Computed values

## a-InZnO (In:Zn = 1:3), Zn atom (bonded to 4 O; 3.16 Å from the defect) at an O vacancy with one H 3.0 Å away (charge -1; as H on metal; the missing O was bonded to 1 In and 3 Zn; the metals nearest to the vacant site are Zn at 1.4 Å, Zn at 1.5 Å, In at 2.1 Å, Zn at 2.5 Å and Zn at 3.2 Å)
LAK on r2SCAN geometries results
remark: such values missed their lab check; a learned potential made the glass; it may ionize in a larger cell; metals trap two of the electrons, and in HSE06 such forms are almost never as stable as charge +1
quadrupole coupling C_Q of ⁶⁷Zn: 24.1 MHz

## a-GaZnO (Ga:Zn = 1:2), Zn atom (with a share of the trapped electrons; neighbours O at 2.00, 2.13 and 2.19 Å; nearest metal Ga at 2.70 Å; 1.56 Å from the defect) at an O vacancy (charge 0; the missing O was bonded to 1 Ga and 2 Zn; nearest metals Zn at 1.6 Å, Zn at 1.6 Å, Ga at 1.6 Å, Zn at 3.3 Å and Zn at 3.4 Å)
LAK on r2SCAN geometries results
remark: such values missed their lab check; a learned potential made the glass
quadrupole coupling C_Q of ⁶⁷Zn: -23.1 MHz
field-gradient asymmetry η: 0.17

## a-InZnO (In:Zn = 1:2), Zn atom (bonded to 5 O at 1.93 to 2.31 Å), defect-free, quenched sample 4
LAK on r2SCAN geometries results
remark: such values missed their lab check; a learned potential made the glass
quadrupole coupling C_Q of ⁶⁷Zn: -17.2 MHz

## amorphous indium gallium zinc oxide with an atomic ratio of In:Ga:Zn = 2:1:3, Zn atom (bonded to 4 O; 3.69 Å from the defect) at interstitial H (charge -1; as H on metal; nearest metals In at 1.8 Å, Zn at 2.4 Å, Zn at 2.5 Å, In at 2.8 Å and Zn at 3.0 Å)
LAK on r2SCAN geometries results
remark: such values missed their lab check; a learned potential made the glass; usually not the lowest form at this charge
quadrupole coupling C_Q of ⁶⁷Zn: -26.9 MHz

## a-InZnO (In:Zn = 1:1), Zn atom (bonded to 4 O; 3.46 Å from the defect) at an O vacancy (charge 0; the missing O was bonded to 1 In and 2 Zn; nearest metals Zn at 1.7 Å, In at 1.8 Å, Zn at 2.3 Å, Zn at 3.4 Å and Zn at 3.5 Å)
HSE06 on r2SCAN geometries results
remark: such values missed their lab check; a learned potential made the glass; the structure isn't a minimum in HSE06
quadrupole coupling C_Q of ⁶⁷Zn: 33.8 MHz

## amorphous indium gallium zinc oxide with an atomic ratio of In:Ga:Zn = 1:3:2, Zn atom (bonded to 4 O; 3.50 Å from the defect) (the lower in coupling of 2 such) at an O vacancy with one H 3.8 Å away (charge -1; as H on metal; the missing O was bonded to 3 Ga; the metals nearest to the vacant site are Ga at 1.4 Å, In at 2.1 Å, Zn at 2.4 Å, Ga at 3.3 Å and Ga at 3.4 Å)
r2SCAN results
remark: such values missed their lab check; a learned potential made the glass; metals trap two of the electrons, and in HSE06 such forms are almost never as stable as charge +1
quadrupole coupling C_Q of ⁶⁷Zn: 14.3 MHz
field-gradient asymmetry η: 0.63

## amorphous indium gallium zinc oxide with an atomic ratio of In:Ga:Zn = 1:3:6, Zn atom (bonded to 5 O; to 4 O without the defect; 3.43 Å from the defect) at an O vacancy with one H 4.0 Å away (charge -1; as H on metal; the missing O was bonded to 2 Ga and 2 Zn; the metals nearest to the vacant site are Ga at 1.3 Å, Zn at 1.8 Å, Zn at 2.0 Å, Zn at 3.1 Å and Ga at 3.6 Å)
HSE06 on r2SCAN geometries results
remark: such values missed their lab check; a learned potential made the glass; metals trap two of the electrons, and in HSE06 such forms are almost never as stable as charge +1; includes a lasting rearrangement of the glass
quadrupole coupling C_Q of ⁶⁷Zn: 17.8 MHz

## amorphous indium gallium zinc oxide with an atomic ratio of In:Ga:Zn = 10:1:1, Zn atom (bonded to 4 O at 1.94 to 2.09 Å), defect-free, quenched sample 7
LAK on r2SCAN geometries results
remark: such values missed their lab check; a learned potential made the glass
quadrupole coupling C_Q of ⁶⁷Zn: -18.6 MHz

## a-InZnO (In:Zn = 2:1), Zn atom (bonded to 5 O at 1.99 to 2.20 Å), defect-free, quenched sample 7
LAK on r2SCAN geometries results
remark: such values missed their lab check; a learned potential made the glass
quadrupole coupling C_Q of ⁶⁷Zn: -21.5 MHz

## amorphous Ga-Zn oxide (Ga:Zn = 1:1), Zn atom (bonded to 4 O at 1.91 to 2.11 Å) (the lower in coupling of 2 such), defect-free, quenched sample 7
r2SCAN with semicore states results
remark: such values missed their lab check; a learned potential made the glass
quadrupole coupling C_Q of ⁶⁷Zn: 21.1 MHz

## a-GaZnO (Ga:Zn = 2:1), Zn atom (bonded to 3 O; 2.93 Å from the defect) at interstitial H (charge +1; as a hydroxyl; nearest metals Ga at 2.3 Å, Ga at 2.5 Å, Ga at 2.5 Å, Ga at 2.7 Å and Zn at 2.8 Å)
HSE06 on r2SCAN geometries results
remark: such values missed their lab check; a learned potential made the glass; includes a lasting rearrangement of the glass; the sign means little, as η is near 1
quadrupole coupling C_Q of ⁶⁷Zn: 43.5 MHz

## amorphous indium gallium zinc oxide with an atomic ratio of In:Ga:Zn = 5:1:6, Zn atom (bonded to 3 O; to 4 O without the defect; 2.69 Å from the defect) at an O vacancy (charge 0; the missing O was bonded to 2 In and 2 Zn; nearest metals In at 1.7 Å, Zn at 1.7 Å, In at 2.4 Å, Zn at 2.7 Å and Zn at 3.1 Å)
r2SCAN results
remark: such values missed their lab check; a learned potential made the glass
quadrupole coupling C_Q of ⁶⁷Zn: 46.4 MHz
field-gradient asymmetry η: 0.31

## a-InGaZnO₄, Zn atom (bonded to 4 O; 3.03 Å from the defect) at an O vacancy holding one H (charge -1; as H on metal; the missing O was bonded to 3 In and 1 Zn; nearest metals In at 2.1 Å, In at 2.1 Å, In at 2.4 Å, Zn at 2.4 Å and Zn at 3.0 Å)
HSE06 on r2SCAN geometries results
remark: such values missed their lab check; a learned potential made the glass; it may ionize in a larger cell; metals trap two of the electrons, and in HSE06 such forms are almost never as stable as charge +1
quadrupole coupling C_Q of ⁶⁷Zn: -16.0 MHz

## a-GaZnO (Ga:Zn = 1:5), Zn atom (bonded to 4 O; 3.49 Å from the defect) at interstitial H (charge +1; as a hydroxyl; nearest metals Zn at 2.4 Å, Zn at 2.6 Å, Zn at 3.1 Å, Ga at 3.1 Å and Zn at 3.1 Å)
HSE06 on r2SCAN geometries results
remark: such values missed their lab check; a learned potential made the glass
quadrupole coupling C_Q of ⁶⁷Zn: 40.1 MHz

## amorphous indium gallium zinc oxide with an atomic ratio of In:Ga:Zn = 2:3:1, Zn atom (bonded to 5 O; 3.32 Å from the defect) at an O vacancy holding two H (charge 0; as two H on metals; the missing O was bonded to 1 In, 2 Ga and 1 Zn; nearest metals Ga at 2.0 Å, Ga at 2.2 Å, In at 2.3 Å, Zn at 2.8 Å and Ga at 3.4 Å)
LAK on r2SCAN geometries results
remark: such values missed their lab check; a learned potential made the glass
quadrupole coupling C_Q of ⁶⁷Zn: 21.0 MHz

## a-InZnO (In:Zn = 1:5), Zn atom (bonded to 4 O; 3.21 Å from the defect) at an O vacancy (charge +2; the missing O was bonded to 4 Zn; nearest metals Zn at 2.1 Å, Zn at 2.4 Å, Zn at 2.5 Å, Zn at 3.1 Å and Zn at 3.2 Å)
r2SCAN results
remark: such values missed their lab check; a learned potential made the glass; includes a lasting rearrangement of the glass
quadrupole coupling C_Q of ⁶⁷Zn: 24.2 MHz
field-gradient asymmetry η: 0.56

## amorphous indium gallium zinc oxide with an atomic ratio of In:Ga:Zn = 1:1:2, Zn atom (bonded to 4 O; 3.25 Å from the defect) at interstitial H (charge -1; as a hydroxyl; nearest metals Ga at 2.3 Å, Ga at 2.4 Å, In at 2.8 Å, In at 2.8 Å and Zn at 2.9 Å)
r2SCAN results
remark: such values missed their lab check; a learned potential made the glass; it may ionize in a larger cell; metals trap two of the electrons, and in HSE06 such forms are almost never as stable as charge +1; includes a lasting rearrangement of the glass
quadrupole coupling C_Q of ⁶⁷Zn: 11.8 MHz
field-gradient asymmetry η: 0.81

## amorphous indium gallium zinc oxide with an atomic ratio of In:Ga:Zn = 3:1:1, Zn atom (bonded to 4 O; 2.77 Å from the defect) at an O vacancy with one H 4.0 Å away (charge -1; as H on metal; the missing O was bonded to 2 In and 2 Zn; the metals nearest to the vacant site are Ga at 1.6 Å, In at 1.6 Å, Zn at 2.1 Å, Ga at 3.2 Å and Zn at 3.4 Å)
LAK on r2SCAN geometries results
remark: such values missed their lab check; a learned potential made the glass; it may ionize in a larger cell; metals trap two of the electrons, and in HSE06 such forms are almost never as stable as charge +1
quadrupole coupling C_Q of ⁶⁷Zn: 31.6 MHz

## amorphous In-Ga-Zn oxide (In:Ga:Zn = 1:4:1), Zn atom (bonded to 4 O; 3.25 Å from the defect) at interstitial H (charge +1; as a hydroxyl; nearest metals Ga at 2.4 Å, Ga at 2.4 Å, Ga at 2.7 Å, In at 3.1 Å and Ga at 3.1 Å)
LAK on r2SCAN geometries results
remark: such values missed their lab check; a learned potential made the glass
quadrupole coupling C_Q of ⁶⁷Zn: 21.1 MHz

## amorphous indium gallium zinc oxide with an atomic ratio of In:Ga:Zn = 1:1:4, Zn atom (bonded to 4 O at 1.89 to 2.03 Å), defect-free, quenched sample 6
r2SCAN with semicore states results
remark: such values missed their lab check; a learned potential made the glass
quadrupole coupling C_Q of ⁶⁷Zn: -19.1 MHz